r2SCAN+rVV10 gives rhombohedral Te2Y3 (R-3m) a mean Bader basin volume (Y) of 25.0 Å³ and a mean Bader basin volume (Te) of 39.3 Å³.